Formula	Symmetry	System	Theory	Remark	Result
melt-quenched amorphous InGaZnO4 (quench rate 270 K/ps)	-	O atom (bonded to 2 In, 1 Ga and 1 Zn; 3.41 Å from the defect) at interstitial H (charge +1; as a hydroxyl; nearest metals In at 2.4 Å, In at 2.6 Å, Zn at 2.8 Å, Zn at 2.8 Å and Ga at 2.8 Å)	LAK on r2SCAN geometries	such values missed their lab check; a learned potential made the glass	¹⁷O QCC (C_Q) 2.94 MHz
4H-SiC (P63mc) with In on 2.78% of the C sites (1.3×10²¹ cm⁻³)	-	periodic array of neutral dopants, site beside 4 Si (hexagonal), at the undoped r2SCAN lattice, site symmetry 3m, no spin-orbit coupling	TASK on r2SCAN geometries	not checked against measurements; another form is close in energy, and other methods may prefer it	calculated bandgap shift upon doping, measured between the host-like band edges 0.168 eV
the reaction SiHN(C(CH3)(NCH3))(CH3)* → Me-amd* + SiH* on Si-terminated CoSi2(111)	-	Me-amd: N,N'-dimethylacetamidinate	rev-vdW-DF2	not checked against measurements	energy of reaction with all species adsorbed separately 0.02 eV
diamond-cubic germanium	Fd-3m, no. 227	Au in an interstitial position (Au_i)	r2SCAN with HSE06 band edges	an unsure finite-size correction; a lower state may be missing; the guest may have taken a host atom's site; spin-orbit coupling matters here, and is left out; less sure for a partly filled d or f shell; this method missed its lab check	(+/−) CTL above the VBM 0.59 eV; (+/−) CTL below the CBM 0.16 eV
polar orthorhombic (Pca21) ZrO2 with Ba on 3.12% of the cation sites and compensating vacancies on 1.56% of the O sites	-	in-plane cell vectors of the polar phase's (111) plane scaled by -2% biaxial strain, own orientation of lowest energy, one special quasi-random Zr31BaO63 cell	HSE06 on r2SCAN+rVV10 geometries	not checked against measurements	highest occupied state relative to that of the polar Pca2_1 film (anion alignment) 0.00 eV; conduction-band offset relative to the polar Pca21 film (anion-aligned) 0.00 eV
adsorbed NO on Al-terminated RuAl(100)	-	-	rev-vdW-DF2	this method missed its lab check	adsorbate binding energy (negative = attractive) -3.30 eV; formation energy (gas-phase references: NH3, H2O, H2) 0.92 eV
CH3CH2CH2CH2/Pt(111) adsorption system	-	-	rev-vdW-DF2	this method missed its lab check	ΔE_form (ref. CH4(g) and H2(g)) 1.75 eV
a-Si3N4 surface at coverages of 4.3 nm⁻² for F and 4.3 nm⁻² for NH	-	reaction N-H* + SiMe3(NMe2) → N-SiMe3* + HNMe2 (SiMe3(NMe2) = (dimethylamino)trimethylsilane), cell footprint 1.16 nm²	ωB97M-V//r2SCAN+rVV10	not checked against measurements; its edge-sharing tetrahedra may be unusually reactive; one patch of a glass that a learned potential made; the slab has a lower form	reaction energy before product desorption, relative to the separated reactants -1.04 eV; ΔE, separated reactants → separated products -0.55 eV; desorption energy of the gaseous by-product 0.49 eV
gaseous AlMe2(tBu)⁺	-	doublet, cation of: (tert-butyl)dimethylaluminium	ωB97X-D3(BJ)	-	stockholder (Hirshfeld) charge on Al 0.67 e; q_Hirshfeld per Me ligand -0.07 e; sum of Hirshfeld atomic charges over the CMe₃ group 0.47 e; unpaired spin population on aluminum from Hirshfeld analysis 0.13; unpaired spin population on each methyl ligand from Hirshfeld analysis 0.03; Hirshfeld spin population on the tert-butyl ligand 0.80
monoclinic hafnium dioxide	-	H–In defect pair (H_i–In_Hf), net charge 0 e	DFT-r2SCAN	-	Bader partial charge q on one oxygen atom lying 1.1 Å from the defect center -1.32 e; Bader partial charge q on one oxygen atom lying 2.1 Å from the defect center -1.29 e; mean Bader charge per atom for 2 O atoms lying 2.2 Å from the defect center -1.35 e; Bader partial charge q on one oxygen atom lying 2.7 Å from the defect center -1.28 e; Bader partial charge q on one hafnium atom lying 2.9 Å from the defect center 2.64 e; mean Bader charge per atom for 2 O atoms lying 3.1 Å from the defect center -1.36 e
amorphous Ga-Zn oxide (Ga:Zn = 5:1)	-	O atom (bonded to 2 Ga and 1 Zn; 2.77 Å from the defect) at an O vacancy holding one H (charge -1; as H on metal; the missing O was bonded to 3 Ga; nearest metals Ga at 1.3 Å, Ga at 2.0 Å, Ga at 2.4 Å, Ga at 3.0 Å and Ga at 3.5 Å)	DFT-r2SCAN	not checked against measurements; a learned potential made the glass; metals trap two of the electrons, and in HSE06 such forms are almost never as stable as charge +1; without the cell's charged background, about 0.2 eV higher per unit of positive charge; with the core hole its sign may differ	initial-state contribution to the O 1s binding energy shift from the average over O atoms in the defect-free film -0.41 eV; defect-induced initial-state shift in the O 1s binding energy of the same atom -0.31 eV
Si(100)-(2×1):H with one H per dimer atom	-	etch step (*O)(*Si)(*SiH)SiF + HF(g) + H2O(g) → (*O)(*SiH)SiF2 + *SiH + H2O(g) (HF breaking the Si-Si back bond, with H2O as the proton's relay; O inserted in one of its back bonds), computational cell spanning 1.18 nm² in the surface plane	r2SCAN+rVV10	this method missed its lab check on barriers; a higher saddle may lie on the way; the saddle covers only a later part of the step; the saddle covers only part of the step	reverse activation energy relative to the adsorbed products 1.87 eV
non-crystalline In–Ga–Zn oxide with [In]:[Ga]:[Zn] = 1:1:4	-	Ga atom (bonded to 5 O; 2.98 Å from the defect) at interstitial H (charge -1; as a hydroxyl; nearest metals Zn at 2.5 Å, In at 2.5 Å, Zn at 2.6 Å, Zn at 2.6 Å and In at 2.7 Å)	LAK on r2SCAN geometries	such values missed their lab check; a learned potential made the glass; it may ionize in a larger cell; metals trap two of the electrons, and in HSE06 such forms are almost never as stable as charge +1; includes a lasting rearrangement of the glass; the sign means little, as η is near 1	⁷¹Ga quadrupolar coupling constant C_Q -21.7 MHz
TaN	P-6m2	WC-type structure, in tension along [2-1-10], other stresses relaxed	DFT-r2SCAN	-	smallest tantalum–nitrogen separation at maximum stress between atoms that were neighbours at zero strain 2.15 Å; longest Ta-N distance at maximum stress among pairs that are neighbours in the undeformed lattice 2.43 Å
Cu at the coincidence interface of Ir(111) with β-Si3N4(0001)	-	one solute atom per 1.60 nm², matched at 25:3 surface cells, rotated by 30°, Si3N4 strained by 3.2% and 3.2%	DFT-r2SCAN	not checked against measurements; an idealized interface, with no sites tried inside the Si3N4; may not be fully relaxed	ΔE_seg^s, bulk Ir substitutional site → Ir fracture surface (negative if segregation is favored) -0.34 eV
hydrogenated amorphous SiC with 42 atomic percent hydrogen (simulated as Si40C44H60)	-	reaction Si-Si + NH3 → Si-NH2 + H-Si of one molecule with one Si-Si bond, lowest value found among bonds of this type	r2SCAN on r2SCAN+rVV10 geometries	the same calculation in r2SCAN+rVV10 missed its lab check on reaction energies; the glass is a bond-switching model	ΔEr with respect to the isolated gas molecule and the empty glass host (exothermic if < 0) -0.14 eV
Ce-substituted ZrO2 (monoclinic, P21/c) with a Ce cation fraction of 3.12%	-	0 GPa, Zr31CeO64 quasirandom supercell, single configuration	r2SCAN+rVV10	-	shortest cell edge in the pseudocubic setting 5.141 Å; bpc (apc ≤ bpc ≤ cpc) 5.244 Å; longest pseudocubic lattice constant 5.298 Å
dissociation of adsorbed NO into adsorbed N and O on Mo(110)	-	-	harmonic transition-state theory on r2SCAN+rVV10//rev-vdW-DF2	the same calculation in rev-vdW-DF2 missed its lab check on barriers; no saddle was found on the path	log10 of the forward rate coefficient in s⁻¹ at 200 °C 13.0; log10 of the forward rate coefficient in s⁻¹ at 300 °C 13.1; log10 of the forward rate coefficient in s⁻¹ at 400 °C 13.1; 300 °C reverse rate constant per site at unit coverages, log10(k/s⁻¹) -16.3
gaseous MoOCl(OEt)⁻	-	doublet, anion of: chloro(ethoxo)oxomolybdenum	ωB97M-V//ωB97X-D3(BJ)	-	electronic energy difference E(quartet) − E(doublet) 0.32 eV
non-crystalline In–Ga–Zn oxide with [In]:[Ga]:[Zn] = 2:2:1	-	Ga atom (bonded to 5 O; 3.63 Å from the defect) at interstitial H (charge -1; as H on metal; nearest metals Zn at 1.6 Å, In at 2.3 Å, In at 2.6 Å, Ga at 3.4 Å and In at 3.6 Å)	DFT-r2SCAN	not checked against measurements; a learned potential made the glass; usually not the lowest form at this charge; without the cell's charged background, about 0.2 eV higher per unit of positive charge; with the core hole its sign may differ	initial-state contribution to the Ga 1s binding energy shift from the average over Ga atoms in the defect-free film 0.02 eV; defect-induced initial-state shift in the Ga 1s binding energy of the same atom -0.08 eV
HfCl4 adsorbed on bare Cu(110)	-	coverage 0.93 per nm², intact	r2SCAN+rVV10	this method missed its lab check	electronic adsorption energy ΔE_ads, exothermic negative -2.57 eV
bare, unpassivated (0001) surface of the α polymorph of Al2O3	-	Cl atom (in Cl3Si; bonded to Si, and to Al of the surface) of reacted SiCl4 (split into Cl3Si (on Al and O) and Cl (on Al)), coverage = 0.73/nm2	PBEsol ΔSCF on r2SCAN+rVV10 geometries	not checked against measurements; other products may be lower	Cl 2p3/2 XPS chemical shift referenced to the Cl atom bonded to Si in the free SiCl4 molecule -0.88 eV
hydrogenated amorphous carbon with 36 atomic percent hydrogen (simulated as C96H54)	-	one CH4 molecule, one amorphous cell, at the diffusion path's bottleneck, nearest atom 1.52 Å from its center in the gas-free matrix, minimum penetrant–matrix distance H–H 1.38 Å	r2SCAN on r2SCAN+rVV10 geometries	not checked against measurements; the glass is a bond-switching model	permeation activation energy EP (maximum along the most favorable pathway through the glass, measured from the free gas) 3.99 eV; Ea for diffusion (highest transition state on the easiest route through the glass vs. the most stable site) 4.08 eV
Sr in place of Hf at the 180° domain wall on (010) in polar orthorhombic (Pca21) HfO2	-	with the tetragonal pattern reversed and the polar layers in register, which is locally Pbca, charge -2, defect at (0, 0, 0) of the non-polar parent's cell, one defect per 53 Å² of wall, wall moving with oxygen crossing the cation plane	HSE06 on r2SCAN+rVV10 geometries	not checked against measurements	domain-wall motion barrier without the defect, for the same wall area 0.930 eV
BN/Ir(211) adsorption system	-	-	optB88-vdW//rev-vdW-DF2	the same calculation in rev-vdW-DF2 missed its lab check	formation energy (gas-phase references: BH3, NH3, H2) -1.85 eV
non-crystalline In–Ga–Zn oxide with [In]:[Ga]:[Zn] = 1:4:1	-	O atom (bonded to 3 Ga; 3.96 Å from the defect) at an O vacancy (charge 0; the missing O was bonded to 1 In and 2 Ga; nearest metals Ga at 1.3 Å, Ga at 1.7 Å, In at 2.5 Å, Ga at 3.1 Å and Ga at 3.4 Å)	HSE06 on r2SCAN geometries	such values missed their lab check; a learned potential made the glass	¹⁷O QCC (C_Q) 5.14 MHz
MoF6* → MoF5* + F* on the Si-terminated (10-11) surface of hexagonal MoSi2	-	-	optB88-vdW//rev-vdW-DF2	the same calculation in rev-vdW-DF2 missed its lab check; the surface itself rearranges	forward activation barrier from the adsorbed reactant 0.62 eV; apparent activation barrier, referenced to the gas-phase reactant -1.52 eV
reaction 5/2 RuSi(s) + [RuF5]2(g) → 9/2 Ru(s) + 5/2 SiF4(g)	-	-	rev-vdW-DF2	this method missed its lab check, putting depositions too far uphill	electronic energy of reaction -16.35 eV; ΔrG at 200 °C, pi = 1 bar for every gas -17.28 eV; ΔrG at 300 °C, pi = 1 bar for every gas -17.48 eV; ΔrG at 400 °C, pi = 1 bar for every gas -17.66 eV
hafnium monocarbide	Fm-3m, no. 225	Cu replacing C (Cu_C), rich conditions defined by equilibrium with the elemental solids or by vacancy formation energies falling to zero, other intermetallic or compound phases disregarded	RPBE on r2SCAN geometries	not checked against measurements	dissolution energy of Cu from bulk Cu (Hf-rich) 2.19 eV; dissolution energy of Cu from bulk Cu (C-rich) 3.31 eV
(0001)-oriented graphite	-	one impact of a neutral 5 eV Ar atom, incident angle 45° (0° = normal), undeflected path 1.90 Å from one C and 0.92 Å from a second, both in the top layer, sample at 0 K, depths referenced to the topmost host atom, negative outward	r2SCAN molecular dynamics	the total energy wasn't well conserved; one trajectory, not a mean	E_kin,proj(t = 1.3 fs) 5.03 eV; E_kin,proj(t = 15.6 fs) 4.91 eV; E_kin,proj(t = 28.6 fs) 4.36 eV; E_kin,proj(t = 44.2 fs) 2.97 eV; E_kin,proj(t = 46.8 fs) 2.76 eV; E_kin,proj(t = 62.4 fs) 2.28 eV
polar orthorhombic (Pca21) HfO2 with Si on 3.12% of the cation sites and uncompensated vacancies on 1.56% of the O sites	-	stress-free, one quasi-random Hf31SiO63 cell, uniform polarization reversal through the tetragonal structure	HSE06 on r2SCAN+rVV10 geometries	-	calculated bandgap energy (at the transition state) 2.7 eV
amorphous MoO3 with 4.1 OH per nm² (a model of molybdenum's native oxide)	-	reaction O-H* + HfCl4 → O-HfCl3* + HCl at a full inhibitor layer of aniline (bound by aniline + OH* → C6H6N* + H2O; 2.7 per nm²), 1.46 nm² cell	rev-vdW-DF2//r2SCAN+rVV10	not checked against measurements; a structure isn't fully relaxed; one patch of a glass that a learned potential made	ΔE, separated reactants → separated products -0.60 eV